A surface Ge atom (bonded to 3 Ge, and to Zr of the adsorbate; 0.2 Å above the adsorbate-free surface's top heavy atom) beside the adsorbed product of the step Ge-H* + Zr(NMe2)4 → Ge-Zr(NMe2)3* + HNMe2 on Ge(100)-(2×1), with one H on each dimer atom (coverage 0.78 per nm²) was studied in r2SCAN+rVV10 (remark: the product may have lower forms), where its min. Ge-Ge bond distance equals 2.48 Å, its longest Ge–Ge bond length equals 2.54 Å and its Ge–Zr(ads) bond length equals 2.83 Å.